1. TiTa3W2N6 [P3m1], neutral W vacancy (site 1 of 2), 48-atom cell: r²SCAN+rVV10 density of states within about 0.4 eV of the Fermi level 0.227 states/eV per atom, spin polarisation near the Fermi level -27.35 %, net spin moment of the cell 2.699 μB, largest spin moment on one atom 0.385 μB